DFT results

compound, symmetry, functional, mean atomic volume [Å³ per atom]
BaSrScSbO6, "Cm, #8", MACE-MPA-0+D3(BJ) (machine-learned potential), 14